First-principles data

We ran r2SCAN+D3(BJ) on STe2 [Fmmm] and found that its highest zone-centre vibration of the computed cell is 214.8 cm⁻¹.
We ran r2SCAN+D3(BJ) on Ga4Se5S [Cm] and found that its highest zone-centre vibration of the computed cell is 355.9 cm⁻¹ and its energy of mixing from Ga2S3 and Ga2Se3 in the Cmc21 structure is 5.645 meV/atom.
We ran HSE06 hybrid DFT on monoclinic ClCsI₃KPd [Pm, monoclinic] and found that its highest zone-centre vibration of the computed cell is 269.9 cm⁻¹ and its energy of mixing from CsKPdCl4 and CsKPdI4 in the Pmmm structure is 5.459 meV/atom.
We ran DFT (PBEsol) on orthorhombic Cu₂S₃Sn [Imm2, orthorhombic] and found that its highest zone-centre vibration of the computed cell is 345.0 cm⁻¹.
When monoclinic HfS₄Ti [P2/m, monoclinic] is calculated with PET-OMAD-S+D3(BJ) (machine-learned potential), the highest zone-centre vibration of the computed cell is 363.7 cm⁻¹.
When monoclinic CaMg₂Te₃ [C2/m, monoclinic] is calculated with DFT (PBEsol), the highest zone-centre vibration of the computed cell is 264.3 cm⁻¹.
We ran r2SCAN meta-GGA on KBaAs [F-43m] and found that its highest zone-centre vibration of the computed cell is 138.5 cm⁻¹.
When Rb2NaInCl4 [P2/m] is calculated with r2SCAN meta-GGA, the highest zone-centre vibration of the computed cell is 166.5 cm⁻¹.
We ran r2SCAN meta-GGA on tetragonal Br₂ClILi₄ [I-4, tetragonal] and found that its highest zone-centre vibration of the computed cell is 367.3 cm⁻¹ and its energy of mixing from Li2ClBr and Li2IBr in the I-42d structure is 7.779 meV/atom.
We ran r2SCAN+D3(BJ)-ATM on tetragonal At₄Ca₄ClF₃ [I-42m, tetragonal] and found that its highest zone-centre vibration of the computed cell is 317.0 cm⁻¹.
We ran CHGNet 0.3.0 (machine-learned potential) on rhombohedral O₃RuSb [R3c, rhombohedral] (at the lattice parameters of SbCrO₃) and found that its highest zone-centre vibration of the computed cell is 429.8 cm⁻¹.
We ran r2SCAN meta-GGA on CuAgHgSnSe4 [I-4] and found that its highest zone-centre vibration of the computed cell is 224.0 cm⁻¹ and its energy of mixing from Cu2HgSnSe4 and Ag2HgSnSe4 in the I-42m structure is -2.237 meV/atom.
When orthorhombic AgSSbSe₂ [Cmc2₁, orthorhombic] is calculated with MACE-MPA-0 (machine-learned potential), the highest zone-centre vibration of the computed cell is 326.8 cm⁻¹.
We ran r2SCAN+D3(BJ) on monoclinic Cl₆F₂HLa₃ [Cm, monoclinic] and found that its highest zone-centre vibration of the computed cell is 1079 cm⁻¹ and its energy of mixing from LaHCl2 and LaFCl2 in the R3m structure is 0.085 meV/atom.
When InAl5GaP4Sb3 [Cm] is calculated with HSE06 hybrid DFT, the highest zone-centre vibration of the computed cell is 431.6 cm⁻¹ and the energy of mixing from InGa6P4Sb3 and InAl6P4Sb3 in the Cm structure is 5.869 meV/atom.
We ran DFT (PBEsol) on B2 CuSc and found that its highest zone-centre vibration of the computed cell is 231.1 cm⁻¹, its Poisson's ratio (Hill average) is 0.299, its longitudinal speed of sound in a polycrystal is 5.405 km/s, its transverse speed of sound in a polycrystal is 2.896 km/s and its elastic Debye temperature is 377.6 K.